First-principles data

Crystal	Symmetry	Method	Volume [Å³ per atom]
AgMo	Pmma	PBEsol	15.8